{"compound": "Ru2Al3", "space_group": "I4/mmm", "system": "Cu on Al's site, the 4e Al site", "method": "r2SCAN + defect scattering theory", "remark": "not checked against measurements", "Tr(Δρ0)/(3c) (c → 0) [μΩ cm per at.%]": 17.2, "specific residual resistivity along the a axis (dilute limit) [μΩ cm per at.%]": 5.65, "specific residual resistivity along the c axis (dilute limit) [μΩ cm per at.%]": 40.2}